First-principles data

crystal, space group, case, theory, remark, onsite force constant Φii of the antimony atom along any direction [eV/Å²]
ZnTe (zinc telluride), F4̄3m, "point defect Sb_Zn, charge +1", DFT-HSE06, "from a small supercell, whose images affect the defect strongly", 6.8